Relaxed structures from a DFT study of these cases:
- P on Si's site with added H near the interface of Si4O5N2 on Si(001)
- P on Si's site near the interface of Si4O5N2 on Si(001)

They can include metastable forms and reference structures, such as a clean host or a free molecule. Learned potentials proposed many of the starting structures, and made any amorphous part.

A periodic cell (H6N22O54PSi153, net moment 1 μB), relaxed in HSE06:
236
Lattice="11.5491 0 0 0 11.5491 0 -0.5436 -0.5228 28.8671" pbc="T T T"
O 10.913 7.281 0.162
O 3.298 11.319 0.338
O 0.392 11.352 0.319
Si 10.301 11.417 0.521
Si 9.299 3.829 0.574
O 5.146 6.03 0.609
Si 4.938 11.249 0.632
Si 2.196 3.562 0.663
Si 4.57 7.538 0.674
Si 5.181 3.289 0.831
Si 9.473 7.444 1.002
Si 2.271 7.582 1.04
Si 1.842 11.351 1.134
Si 9.564 1.785 1.828
O 5.553 8.076 1.854
Si 5.465 5.237 2.048
Si 1.795 5.52 2.043
Si 9.555 9.575 1.97
Si 5.48 1.458 2.136
Si 1.84 1.829 2.24
Si 9.378 5.512 2.227
Si 5.531 9.665 2.297
Si 1.814 9.423 2.392
Si 7.581 1.72 3.265
Si 11.354 1.86 3.422
Si 7.389 5.602 3.42
Si 11.398 5.556 3.435
Si 7.617 9.651 3.394
Si 3.648 5.56 3.519
Si 11.335 9.453 3.526
Si 3.698 1.725 3.637
Si 3.686 9.568 3.747
Si 7.492 3.649 4.737
Si 7.498 7.609 4.707
Si 7.582 -0.066 4.821
Si 11.351 7.495 4.82
Si 11.361 11.447 4.79
Si 3.697 3.685 4.924
Si 11.369 3.703 4.869
Si 3.695 7.514 4.881
Si 3.639 11.45 5.058
Si 9.403 7.532 6.142
Si 9.474 -0.105 6.197
Si 1.74 3.684 6.239
Si 5.643 3.674 6.221
Si 9.403 3.703 6.172
Si 1.732 7.534 6.19
Si 5.64 7.557 6.186
Si 5.658 11.427 6.222
Si 1.664 -0.114 6.257
Si 9.414 5.635 7.548
Si 1.706 9.475 7.535
Si 9.442 9.479 7.511
Si 1.715 1.782 7.612
Si 5.623 1.767 7.593
Si 9.445 1.794 7.573
Si 1.74 5.628 7.576
Si 5.646 5.629 7.551
Si 5.616 9.483 7.551
Si 3.673 1.758 8.912
Si 7.528 1.756 8.947
Si 3.695 5.634 8.909
Si 11.354 5.638 8.927
Si 3.646 9.498 8.868
Si 7.536 9.492 8.91
Si 11.357 9.492 8.904
Si 11.355 1.784 8.955
Si 7.525 5.638 8.955
Si 3.655 7.595 10.246
Si -0.185 -0.156 10.31
Si 3.653 -0.162 10.274
Si 7.517 -0.167 10.329
Si -0.177 3.702 10.291
Si 3.683 3.68 10.254
Si 7.522 3.683 10.272
Si -0.175 7.599 10.277
Si 7.524 7.595 10.29
Si 9.436 3.648 11.613
Si 1.77 3.667 11.625
Si 5.597 3.685 11.617
Si 9.462 7.616 11.628
Si 5.561 7.66 11.611
Si 5.545 -0.151 11.664
Si 1.76 -0.148 11.672
Si 9.453 -0.149 11.686
Si 1.756 7.562 11.651
Si 9.483 5.62 12.832
Si 5.538 5.691 12.835
Si 5.567 1.765 13.011
Si 1.753 5.593 12.954
Si 1.791 9.486 13.046
Si 1.743 1.768 13.051
Si 9.442 1.768 13.053
Si 5.605 9.531 13.11
Si 9.444 9.499 13.072
Si 7.515 5.78 14.028
Si -0.215 5.449 14.243
Si 3.697 5.672 14.289
Si -0.183 1.724 14.435
Si 7.481 1.732 14.379
Si 3.676 1.804 14.416
Si -0.148 9.431 14.409
P 3.705 9.456 14.51
Si 7.543 9.632 14.537
Si 7.325 3.87 15.277
Si -0.126 7.37 15.526
Si 7.539 7.542 15.582
Si 3.609 3.809 15.738
Si -0.193 -0.218 15.804
Si 3.736 -0.124 15.793
Si -0.267 3.631 15.827
Si 3.755 7.458 15.867
Si 7.623 -0.007 16.054
Si 9.061 3.868 16.742
Si 5.616 4.449 16.786
Si 9.489 7.08 16.775
Si 5.808 6.797 16.948
Si 1.686 6.889 16.915
Si 1.748 0.149 17.011
H 1.818 1.649 16.988
Si 1.705 4.381 17.052
Si 5.589 -0.06 17.306
N 9.288 5.431 17.418
Si 9.679 -0.033 17.477
O 8.29 2.757 17.755
O 1.395 7.845 18.223
O 5.357 10.105 18.209
O 6.024 3.938 18.326
N 5.634 1.335 18.406
N 9.762 7.636 18.41
O 9.47 10.234 18.449
O 10.235 1.116 18.538
O 1.98 3.713 18.534
O 6.3 6.973 18.504
Si 6.891 2.589 18.583
Si 9.696 6.013 18.951
Si 1.845 -0.057 19.353
Si 9.386 8.942 19.417
O 11.126 5.454 19.464
N 3.559 -0.106 19.602
O 3.421 8.666 19.572
Si 4.427 9.94 19.555
Si 1.815 8.371 19.686
Si 4.535 1.319 19.78
N 1.046 1.486 19.927
Si 7.145 7.068 19.89
Si 10.871 1.317 20.035
Si 1.922 3.041 20.013
N 7.801 8.672 20.016
N 1.193 9.987 20.046
O 7.398 2.299 20.081
N 8.487 5.933 20.131
N 3.479 2.52 20.557
O 1.358 7.101 20.672
O 10.379 9.03 20.748
O 7.557 -0.305 20.824
Si 0.443 5.705 20.817
O 5.413 9.711 20.811
O 10.622 -0.011 20.906
O 10.152 2.485 20.905
H 6.139 6.845 20.931
O 1.322 4.295 20.956
Si 7.014 9.742 21.077
Si 7.043 1.185 21.224
Si -0.092 10.189 21.177
N 5.363 1.162 21.325
Si 9.016 5.652 21.738
N 10.751 5.881 22.032
H 2.901 0.518 22.075
Si 3.877 1.609 22.063
O 8.64 4.156 22.214
Si 9.253 2.669 22.266
O 7.982 1.668 22.443
O 8.086 6.692 22.559
O 7.307 9.261 22.606
O 0.55 10.363 22.665
Si 7.217 7.811 23.324
O 5.631 7.428 23.373
O 3.956 2.038 23.633
O 10.156 2.434 23.573
H 1.231 4.716 23.743
Si 10.955 6.168 23.725
O 10.798 7.748 24.087
Si 1.009 10.887 24.159
N 0.85 5.458 24.312
O 3.227 8.083 24.345
O 2.509 -0.054 24.36
H 7.077 4.374 24.351
O 9.633 5.544 24.447
O 0.044 0.544 24.614
Si 4.707 7.509 24.7
Si 3.585 1.042 24.909
Si 10.483 1.657 24.949
N 7.821 7.75 24.924
N 0.881 9.483 25.124
N 7.11 4.954 25.175
Si 8.379 6.092 25.319
O 4.908 0.262 25.42
O 4.61 6.027 25.382
Si 10.909 8.755 25.36
Si 2.195 8.493 25.547
O 9.786 9.905 25.465
O 9.212 0.909 25.616
N 5.371 8.618 25.834
O 11.007 2.769 25.985
Si 1.341 5.542 25.966
Si 7.051 8.832 26.044
N 7.267 10.553 26.039
O 3.044 1.962 26.122
Si 5.739 5.145 26.178
O 1.803 7.068 26.212
Si 8.896 11.011 26.267
O 2.472 4.467 26.39
Si 5.918 -0.085 26.66
O 10.898 7.908 26.729
O 2.953 9.366 26.661
N 5.098 3.678 26.803
N 8.874 6.167 26.938
Si 3.403 3.292 27.015
N -0.003 5.246 27.006
Si 4.445 9.097 27.186
O 6.463 1.297 27.305
Si -0.403 3.607 27.353
O 6.304 6.03 27.426
Si 10.462 6.507 27.428
O 7.451 8.38 27.555
Si 6.067 2.75 27.939
Si 7.634 6.798 27.947
N 5.086 10.537 27.888
O 9.218 11.013 27.858
O 0.71 2.84 28.221
O 4.365 7.893 28.242
O 9.871 3.583 28.31
O 7.423 3.422 28.501
H 1.213 7.289 28.548
N 3.183 2.992 28.727

A periodic cell (H7N22O54PSi153), relaxed in r2SCAN:
237
Lattice="11.5491 0 0 0 11.5491 0 -0.5436 -0.5228 28.8671" pbc="T T T"
O 10.907 7.296 0.167
O 0.384 11.347 0.292
O 3.29 11.321 0.312
Si 10.289 11.419 0.489
Si 2.19 3.554 0.648
Si 9.291 3.843 0.567
O 5.131 6.02 0.58
Si 4.556 7.532 0.642
Si 4.933 11.248 0.615
Si 5.193 3.279 0.822
Si 9.46 7.447 1.003
Si 2.257 7.586 1.006
Si 1.834 11.348 1.111
Si 9.545 1.786 1.802
O 5.535 8.066 1.831
Si 5.456 5.236 2.026
Si 1.775 5.523 2.012
Si 9.534 9.581 1.951
Si 5.469 1.449 2.125
Si 1.821 1.823 2.224
Si 9.36 5.515 2.225
Si 5.514 9.658 2.277
Si 1.8 9.42 2.37
Si 7.563 1.714 3.248
Si 11.334 1.855 3.403
Si 7.366 5.607 3.403
Si 11.384 5.555 3.421
Si 7.595 9.651 3.377
Si 3.632 5.557 3.494
Si 11.318 9.454 3.504
Si 3.681 1.718 3.62
Si 3.67 9.562 3.731
Si 7.461 3.646 4.707
Si 7.471 7.609 4.691
Si 7.556 -0.068 4.806
Si 11.329 7.496 4.803
Si 11.338 11.445 4.776
Si 3.677 3.682 4.901
Si 11.349 3.699 4.852
Si 3.676 7.508 4.864
Si 3.619 11.443 5.043
Si 9.365 3.697 6.135
Si 9.375 7.528 6.122
Si 9.446 -0.108 6.181
Si 1.723 3.678 6.219
Si 5.62 3.669 6.203
Si 1.711 7.529 6.174
Si 5.616 7.553 6.176
Si 1.644 11.432 6.243
Si 5.634 11.424 6.214
Si 9.403 1.799 7.548
Si 5.622 5.621 7.542
Si 9.366 5.618 7.516
Si 1.68 9.47 7.521
Si 5.589 9.479 7.544
Si 9.403 9.475 7.493
Si 1.697 1.781 7.598
Si 5.599 1.766 7.585
Si 1.718 5.62 7.56
Si 3.654 1.755 8.909
Si 7.499 1.752 8.95
Si 11.318 1.801 8.913
Si 3.673 5.628 8.902
Si 11.305 5.602 8.874
Si 3.619 9.492 8.859
Si 7.504 9.487 8.911
Si 11.317 9.48 8.873
Si 7.496 5.634 8.954
Si 11.302 -0.135 10.239
Si 11.297 7.548 10.197
Si 3.62 7.591 10.24
Si 3.62 -0.167 10.267
Si 7.477 -0.172 10.336
Si 3.666 3.677 10.255
Si 7.501 3.681 10.277
Si 11.352 3.695 10.281
Si 7.481 7.591 10.297
Si 1.676 -0.128 11.588
Si 9.423 3.642 11.615
Si 1.755 3.661 11.631
Si 5.578 3.685 11.63
Si 1.655 7.509 11.553
Si 9.434 7.598 11.617
Si 5.52 7.668 11.637
Si 5.503 -0.167 11.684
Si 9.432 -0.16 11.67
Si 9.47 5.611 12.841
Si 1.604 9.458 12.845
Si 5.534 5.691 12.857
Si 1.73 1.743 13.039
Si 5.563 1.76 13.021
Si 9.443 1.753 13.049
Si 1.739 5.599 12.952
Si 9.463 9.487 13.058
Si 5.667 9.53 13.163
H 2.868 9.427 13.624
Si 7.515 5.765 14.056
Si -0.219 5.442 14.25
Si 3.689 5.702 14.306
Si -0.182 1.71 14.439
Si 7.49 1.712 14.384
Si 3.666 1.788 14.419
Si -0.158 9.418 14.373
Si 7.606 9.618 14.513
P 4.579 9.477 15.172
Si 7.35 3.839 15.296
Si -0.11 7.375 15.52
Si 7.542 7.543 15.597
Si 3.629 3.808 15.741
Si -0.166 -0.246 15.795
Si -0.248 3.618 15.839
Si 3.793 -0.078 15.885
Si 3.813 7.465 15.94
Si 7.641 -0.023 16.059
Si 9.087 3.858 16.767
Si 5.653 4.412 16.816
Si 9.504 7.086 16.777
Si 1.703 6.916 16.928
Si 1.764 0.124 17.032
H 1.805 1.626 17.021
Si 5.826 6.747 16.981
Si 1.731 4.379 17.067
Si 5.62 -0.015 17.36
N 9.31 5.431 17.418
Si 9.701 -0.043 17.471
O 8.336 2.774 17.821
O 1.381 7.864 18.238
O 5.408 10.14 18.269
O 6.061 3.946 18.374
N 9.78 7.64 18.418
O 10.274 1.116 18.52
N 5.702 1.352 18.493
O 6.314 6.948 18.535
O 9.48 10.241 18.467
O 2.005 3.714 18.552
Si 6.939 2.608 18.656
Si 9.719 6.012 18.954
Si 1.868 -0.052 19.378
Si 9.394 8.941 19.428
O 11.154 5.453 19.462
N 3.581 -0.091 19.641
O 3.433 8.679 19.571
Si 4.45 9.951 19.586
Si 1.825 8.383 19.7
Si 4.569 1.33 19.828
N 1.067 1.491 19.95
Si 7.16 7.057 19.912
Si 10.888 1.326 20.029
Si 1.945 3.044 20.035
N 7.81 8.667 20.03
N 8.508 5.922 20.136
N 1.205 9.996 20.075
O 7.438 2.338 20.163
N 3.504 2.536 20.591
O 1.375 7.106 20.686
O 7.566 -0.3 20.829
Si 0.462 5.706 20.824
O 10.384 9.03 20.766
O 10.617 0 20.904
O 10.167 2.505 20.888
O 5.42 9.702 20.857
O 1.342 4.299 20.976
H 6.165 6.832 20.961
Si 7.028 9.744 21.091
Si -0.094 10.2 21.189
Si 7.068 1.188 21.272
N 5.386 1.171 21.387
Si 9.033 5.64 21.741
N 10.766 5.868 22.037
H 2.909 0.539 22.105
Si 3.89 1.627 22.099
O 8.646 4.15 22.234
Si 9.281 2.669 22.264
O 8.034 1.641 22.486
O 8.113 6.688 22.569
O 7.341 9.268 22.622
O 0.534 10.387 22.683
Si 7.242 7.811 23.327
O 5.652 7.427 23.368
O 10.221 2.448 23.551
O 3.945 2.066 23.67
Si 10.969 6.16 23.726
H 1.252 4.714 23.752
O 10.805 7.745 24.075
Si 1.012 10.896 24.175
H 7.082 4.372 24.34
N 0.869 5.461 24.317
O 3.23 8.087 24.333
O 2.522 -0.066 24.373
O 9.655 5.532 24.466
O 0.068 0.56 24.659
Si 4.712 7.51 24.684
Si 3.581 1.044 24.927
Si 10.493 1.676 24.942
N 7.841 7.744 24.93
N 0.881 9.485 25.128
N 7.114 4.947 25.17
Si 8.389 6.08 25.323
Si 10.907 8.758 25.345
O 4.918 0.276 25.424
O 4.603 6.023 25.367
O 9.791 9.921 25.425
Si 2.2 8.503 25.54
O 9.202 0.928 25.578
N 5.38 8.616 25.82
O 10.981 2.8 25.983
Si 1.352 5.552 25.972
Si 7.061 8.83 26.037
N 7.271 10.553 26.02
O 3.025 1.947 26.148
Si 5.733 5.141 26.164
O 1.812 7.081 26.219
Si 8.898 11.024 26.228
O 2.479 4.473 26.399
O 2.963 9.387 26.646
Si 5.933 -0.081 26.655
O 10.876 7.92 26.723
N 5.095 3.669 26.791
N 8.87 6.152 26.95
Si 3.401 3.288 27.018
N 0.007 5.262 27.016
Si 4.454 9.101 27.168
O 6.493 1.296 27.305
Si -0.399 3.624 27.354
O 6.29 6.033 27.414
Si 10.457 6.516 27.43
O 7.452 8.381 27.556
O 9.223 11.027 27.822
Si 6.078 2.752 27.925
Si 7.622 6.793 27.948
N 5.098 10.537 27.879
O 0.724 2.828 28.189
O 4.365 7.885 28.212
O 9.898 3.608 28.342
O 7.434 3.45 28.464
H 1.196 7.313 28.519
N 3.187 2.986 28.731

A periodic cell (H7N22O54PSi153, charge +1, net moment 1 μB), relaxed in r2SCAN:
237
Lattice="11.5491 0 0 0 11.5491 0 -0.5436 -0.5228 28.8671" pbc="T T T"
O 10.914 7.297 0.167
O 3.307 11.334 0.328
O 0.398 11.358 0.303
Si 10.303 11.423 0.495
Si 2.198 3.559 0.647
Si 9.299 3.848 0.565
O 5.152 6.031 0.594
Si 4.95 11.258 0.619
Si 4.576 7.542 0.653
Si 5.199 3.284 0.82
Si 9.469 7.453 1.002
Si 2.273 7.594 1.01
Si 1.848 11.358 1.119
Si 9.561 1.795 1.808
O 5.553 8.079 1.845
Si 5.472 5.238 2.034
Si 1.793 5.531 2.016
Si 9.552 9.586 1.957
Si 5.489 1.462 2.135
Si 1.837 1.835 2.233
Si 9.379 5.521 2.226
Si 5.535 9.671 2.285
Si 1.818 9.428 2.376
Si 7.586 1.729 3.261
Si 11.351 1.869 3.408
Si 7.391 5.611 3.414
Si 11.404 5.566 3.422
Si 7.618 9.662 3.388
Si 3.648 5.566 3.5
Si 11.337 9.466 3.51
Si 3.699 1.733 3.627
Si 3.687 9.575 3.736
Si 7.498 3.659 4.733
Si 7.498 7.619 4.699
Si 7.584 -0.055 4.817
Si 11.354 7.508 4.806
Si 11.361 11.46 4.78
Si 3.699 3.695 4.911
Si 11.375 3.714 4.857
Si 3.698 7.521 4.867
Si 3.64 -0.092 5.048
Si 9.406 7.543 6.132
Si 1.665 -0.101 6.248
Si 5.657 -0.111 6.216
Si 9.477 -0.092 6.194
Si 1.744 3.695 6.23
Si 5.645 3.683 6.211
Si 9.414 3.715 6.166
Si 1.734 7.544 6.179
Si 5.64 7.565 6.177
Si 5.649 5.638 7.546
Si 9.418 5.647 7.544
Si 1.705 9.488 7.526
Si 5.617 9.493 7.543
Si 9.444 9.49 7.506
Si 1.721 1.796 7.607
Si 5.626 1.78 7.589
Si 9.454 1.808 7.575
Si 1.741 5.641 7.571
Si 3.678 1.775 8.912
Si 7.532 1.775 8.945
Si 3.696 5.644 8.904
Si 7.529 5.646 8.949
Si 11.357 5.648 8.926
Si 3.646 9.51 8.856
Si 7.535 9.501 8.903
Si 11.357 9.499 8.898
Si 11.37 1.796 8.961
Si 3.657 7.611 10.234
Si -0.179 -0.15 10.308
Si 3.659 -0.149 10.264
Si 7.53 -0.15 10.314
Si -0.176 3.716 10.298
Si 3.681 3.698 10.259
Si 7.516 3.701 10.278
Si -0.175 7.608 10.273
Si 7.53 7.602 10.282
Si 5.56 -0.121 11.642
Si 1.773 3.681 11.639
Si 5.589 3.708 11.631
Si 9.434 3.653 11.615
Si 1.759 7.569 11.647
Si 9.462 7.614 11.629
Si 5.566 7.67 11.6
Si 1.771 -0.135 11.671
Si 9.456 -0.146 11.684
Si 9.474 5.621 12.838
Si 5.522 5.724 12.864
Si 5.566 1.783 13.016
Si 1.748 5.615 12.977
Si 1.739 1.778 13.059
Si 9.437 1.77 13.055
Si 1.805 9.492 13.051
Si 9.454 9.499 13.071
Si 5.624 9.555 13.075
Si 7.513 5.784 14.04
Si -0.227 5.439 14.252
Si 3.677 5.71 14.323
Si -0.19 1.706 14.438
Si 7.478 1.732 14.388
Si 3.672 1.82 14.422
Si -0.14 9.419 14.42
P 3.73 9.498 14.427
Si 7.55 9.628 14.53
Si 7.311 3.871 15.285
Si -0.146 7.355 15.539
Si 7.522 7.546 15.594
Si -0.19 -0.232 15.814
Si 3.74 -0.128 15.783
Si -0.287 3.605 15.831
Si 3.593 3.829 15.755
Si 7.626 -0.013 16.064
Si 3.707 7.643 16.065
Si 9.048 3.857 16.751
Si 5.605 4.445 16.803
Si 9.47 7.078 16.794
Si 1.756 0.111 17.023
H 1.821 1.611 17.011
Si 1.619 6.821 16.968
Si 5.79 6.794 16.967
H 3.473 8.822 16.998
Si 1.674 4.334 17.076
Si 5.596 -0.081 17.325
N 9.283 5.42 17.421
Si 9.677 -0.054 17.49
O 8.282 2.745 17.762
O 5.389 10.092 18.241
O 6.023 3.938 18.341
O 1.34 7.786 18.271
N 5.628 1.327 18.41
N 9.768 7.621 18.426
O 10.231 1.109 18.533
O 1.965 3.668 18.548
O 6.316 6.946 18.512
O 9.468 10.215 18.464
Si 6.884 2.581 18.599
Si 9.703 5.992 18.962
Si 1.841 -0.092 19.373
Si 9.381 8.922 19.438
O 11.138 5.429 19.465
N 3.557 -0.135 19.61
O 3.41 8.636 19.589
Si 4.427 9.908 19.573
Si 1.801 8.339 19.718
Si 4.53 1.294 19.793
N 1.039 1.451 19.943
Si 7.144 7.04 19.908
Si 10.859 1.301 20.041
Si 1.914 3.005 20.036
N 7.795 8.646 20.027
O 7.395 2.292 20.094
N 8.489 5.902 20.136
N 1.179 9.961 20.066
N 3.477 2.497 20.567
O 1.36 7.071 20.714
O 7.554 -0.322 20.799
Si 0.442 5.673 20.835
O 10.367 9.006 20.775
O 5.407 9.679 20.834
O 10.59 -0.03 20.905
O 10.144 2.486 20.892
H 6.136 6.809 20.941
O 1.316 4.259 20.974
Si 7.014 9.726 21.085
Si 7.047 1.164 21.232
Si -0.11 10.177 21.196
N 5.366 1.137 21.338
Si 9.012 5.628 21.748
N 10.746 5.847 22.04
H 2.905 0.499 22.09
Si 3.881 1.592 22.078
O 8.615 4.138 22.23
Si 9.252 2.658 22.265
O 7.998 1.634 22.449
O 8.095 6.687 22.561
O 7.326 9.265 22.617
O 0.536 10.375 22.678
Si 7.232 7.809 23.33
O 5.643 7.428 23.37
O 3.952 2.039 23.642
O 10.181 2.438 23.557
Si 10.96 6.156 23.728
H 1.23 4.695 23.763
O 10.802 7.742 24.071
Si 1.01 10.892 24.172
H 7.077 4.371 24.347
N 0.863 5.459 24.315
O 3.228 8.095 24.337
O 2.52 -0.07 24.371
O 9.643 5.53 24.463
O 0.063 0.56 24.637
Si 4.707 7.515 24.69
Si 3.585 1.038 24.918
Si 10.491 1.672 24.944
N 7.838 7.745 24.93
N 0.878 9.485 25.129
N 7.108 4.951 25.174
Si 8.384 6.081 25.327
Si 10.905 8.755 25.343
O 4.921 0.274 25.421
O 4.598 6.03 25.375
O 9.79 9.918 25.427
Si 2.198 8.505 25.545
O 9.21 0.928 25.599
N 5.379 8.622 25.824
O 10.999 2.798 25.974
Si 1.351 5.553 25.97
Si 7.061 8.833 26.04
N 7.275 10.555 26.024
O 3.032 1.953 26.132
Si 5.731 5.148 26.168
O 1.811 7.081 26.219
Si 8.903 11.02 26.238
O 2.477 4.472 26.398
Si 5.938 -0.076 26.653
O 10.878 7.917 26.721
O 2.959 9.385 26.657
N 5.097 3.674 26.793
Si 3.404 3.288 27.011
N 0.008 5.261 27.016
N 8.869 6.153 26.952
Si 4.455 9.108 27.172
O 6.498 1.302 27.302
Si -0.394 3.621 27.348
O 6.29 6.038 27.419
Si 10.459 6.514 27.429
O 7.455 8.385 27.559
O 9.23 11.017 27.832
Si 6.083 2.757 27.923
N 5.102 10.546 27.881
Si 7.623 6.798 27.95
O 0.724 2.83 28.197
O 4.38 7.9 28.227
O 9.894 3.598 28.326
O 7.432 3.456 28.478
H 1.209 7.32 28.523
N 3.192 2.987 28.729

A periodic cell (H7N22O54PSi153, charge +1, net moment 1 μB), relaxed in r2SCAN:
237
Lattice="11.5491 0 0 0 11.5491 0 -0.5436 -0.5228 28.8671" pbc="T T T"
O 10.91 7.297 0.171
O 0.387 11.348 0.294
O 3.295 11.323 0.315
Si 10.293 11.419 0.488
Si 2.193 3.553 0.646
Si 9.293 3.846 0.57
O 5.136 6.021 0.583
Si 4.56 7.532 0.644
Si 4.937 11.249 0.615
Si 5.196 3.28 0.82
Si 9.461 7.447 1.004
Si 2.259 7.587 1.003
Si 1.837 11.349 1.111
Si 9.549 1.788 1.802
O 5.533 8.065 1.84
Si 9.537 9.582 1.95
Si 5.459 5.235 2.027
Si 1.777 5.524 2.009
Si 5.472 1.451 2.126
Si 1.824 1.824 2.224
Si 9.362 5.516 2.228
Si 5.517 9.659 2.277
Si 1.804 9.42 2.369
Si 7.567 1.717 3.247
Si 11.338 1.858 3.402
Si 7.369 5.609 3.405
Si 11.388 5.556 3.42
Si 7.599 9.652 3.376
Si 3.632 5.558 3.493
Si 11.322 9.455 3.502
Si 3.683 1.721 3.62
Si 3.672 9.565 3.73
Si 7.465 3.648 4.709
Si 7.474 7.612 4.69
Si 7.56 -0.066 4.804
Si 11.334 7.498 4.801
Si 11.342 11.447 4.773
Si 3.677 3.684 4.9
Si 11.353 3.701 4.852
Si 3.678 7.51 4.861
Si 3.621 11.446 5.042
Si 9.371 3.699 6.136
Si 9.38 7.53 6.12
Si 1.646 -0.114 6.241
Si 9.451 -0.106 6.178
Si 1.726 3.68 6.222
Si 5.621 3.671 6.2
Si 1.714 7.531 6.172
Si 5.619 7.555 6.173
Si 5.638 11.426 6.21
Si 9.408 1.799 7.547
Si 5.623 5.624 7.537
Si 9.372 5.622 7.515
Si 1.683 9.473 7.518
Si 5.594 9.481 7.538
Si 9.41 9.477 7.49
Si 1.699 1.781 7.6
Si 5.601 1.768 7.581
Si 1.72 5.625 7.562
Si 3.658 1.756 8.909
Si 7.501 1.757 8.943
Si 11.32 1.803 8.917
Si 3.676 5.63 8.901
Si 7.498 5.632 8.946
Si 11.309 5.607 8.88
Si 3.624 9.495 8.852
Si 7.509 9.489 8.904
Si 11.323 9.485 8.874
Si 11.303 -0.136 10.246
Si 3.629 7.599 10.235
Si 11.302 7.559 10.203
Si 3.629 -0.171 10.265
Si 7.484 -0.168 10.326
Si -0.194 3.698 10.284
Si 3.669 3.679 10.253
Si 7.507 3.683 10.272
Si 7.489 7.59 10.283
Si 1.689 -0.111 11.594
Si 9.424 3.645 11.613
Si 1.76 3.663 11.63
Si 5.584 3.686 11.621
Si 1.671 7.502 11.559
Si 9.43 7.597 11.616
Si 5.532 7.655 11.626
Si 5.514 -0.154 11.681
Si 9.427 -0.147 11.673
Si 9.474 5.612 12.841
Si 1.477 9.465 12.806
Si 5.541 5.688 12.853
Si 5.571 1.768 13.02
Si 1.738 5.594 12.96
Si 1.731 1.753 13.051
Si 9.442 1.764 13.054
Si 5.674 9.526 13.143
Si 9.411 9.493 13.051
H 2.768 9.435 13.825
Si 7.518 5.771 14.051
Si -0.221 5.44 14.253
Si 3.696 5.685 14.296
Si -0.182 1.717 14.444
Si 7.489 1.725 14.388
Si 3.676 1.797 14.417
Si -0.223 9.421 14.392
Si 7.582 9.629 14.547
P 4.103 9.458 14.837
Si 7.349 3.855 15.3
Si -0.111 7.371 15.522
Si 7.562 7.542 15.599
Si -0.166 -0.235 15.799
Si -0.252 3.621 15.845
Si 3.626 3.81 15.751
Si 3.806 -0.072 15.889
Si 3.813 7.429 15.949
Si 7.657 -0.003 16.072
Si 9.086 3.863 16.77
Si 5.647 4.426 16.816
Si 9.516 7.087 16.796
Si 1.693 6.916 16.942
Si 1.769 0.103 17.042
H 1.833 1.605 17.007
Si 5.853 6.77 16.986
Si 1.725 4.375 17.074
Si 5.648 -0.037 17.369
N 9.31 5.433 17.425
Si 9.715 -0.044 17.488
O 8.329 2.768 17.806
O 1.378 7.873 18.239
O 5.402 10.105 18.235
O 6.055 3.945 18.365
N 9.793 7.636 18.43
O 10.278 1.121 18.526
N 5.692 1.344 18.468
O 2.006 3.704 18.55
O 6.322 6.956 18.538
O 9.489 10.233 18.468
Si 6.934 2.605 18.645
Si 9.723 6.007 18.967
Si 1.871 -0.062 19.392
Si 9.404 8.938 19.44
O 11.16 5.445 19.463
N 3.589 -0.105 19.621
O 3.435 8.666 19.561
Si 4.453 9.934 19.575
Si 1.826 8.377 19.71
Si 4.567 1.32 19.824
N 1.072 1.482 19.949
Si 7.168 7.056 19.925
Si 10.891 1.325 20.04
Si 1.949 3.037 20.038
N 7.818 8.664 20.032
O 7.432 2.328 20.146
N 8.51 5.916 20.141
N 1.211 9.99 20.087
N 3.508 2.525 20.583
O 1.38 7.096 20.683
O 7.573 -0.302 20.817
Si 0.464 5.697 20.832
O 10.393 9.026 20.775
O 5.43 9.698 20.836
O 10.618 -0.007 20.902
O 10.17 2.504 20.891
O 1.346 4.289 20.974
H 6.161 6.831 20.96
Si 7.036 9.743 21.094
Si -0.089 10.198 21.204
Si 7.073 1.183 21.267
N 5.39 1.16 21.374
Si 9.035 5.64 21.753
N 10.769 5.866 22.039
H 2.919 0.527 22.096
Si 3.898 1.618 22.099
O 8.644 4.148 22.234
Si 9.284 2.669 22.271
O 8.035 1.641 22.478
O 8.112 6.697 22.56
O 7.34 9.271 22.623
O 0.539 10.394 22.691
Si 7.242 7.814 23.333
O 5.653 7.431 23.368
O 10.224 2.445 23.553
O 3.956 2.058 23.664
Si 10.974 6.162 23.733
H 1.225 4.682 23.774
O 10.814 7.746 24.077
Si 1.016 10.9 24.187
H 7.086 4.369 24.344
N 0.872 5.459 24.319
O 3.233 8.091 24.334
O 2.528 -0.064 24.372
O 9.652 5.535 24.458
O 0.075 0.567 24.667
Si 4.713 7.511 24.687
Si 3.588 1.043 24.929
Si 10.495 1.678 24.95
N 7.846 7.745 24.932
N 0.884 9.488 25.134
N 7.115 4.948 25.171
Si 8.391 6.08 25.327
Si 10.911 8.76 25.349
O 4.924 0.276 25.425
O 4.605 6.024 25.366
O 9.795 9.922 25.424
Si 2.204 8.505 25.543
O 9.204 0.929 25.579
N 5.384 8.616 25.822
O 10.976 2.808 25.985
Si 1.355 5.554 25.976
Si 7.065 8.831 26.041
N 7.275 10.553 26.021
O 3.028 1.951 26.144
Si 5.735 5.142 26.164
O 1.814 7.083 26.218
Si 8.902 11.024 26.23
O 2.482 4.474 26.402
Si 5.939 -0.08 26.657
O 10.878 7.922 26.727
O 2.967 9.386 26.65
N 5.099 3.67 26.792
Si 3.405 3.289 27.018
N 0.011 5.265 27.021
N 8.874 6.151 26.951
Si 4.458 9.102 27.17
O 6.499 1.297 27.306
Si -0.396 3.627 27.358
O 6.292 6.034 27.414
Si 10.461 6.517 27.434
O 7.457 8.381 27.559
O 9.226 11.028 27.823
Si 6.084 2.753 27.924
Si 7.624 6.793 27.949
N 5.103 10.539 27.882
O 0.726 2.826 28.189
O 4.373 7.889 28.219
O 9.903 3.614 28.351
O 7.437 3.452 28.466
H 1.196 7.318 28.518
N 3.19 2.985 28.732
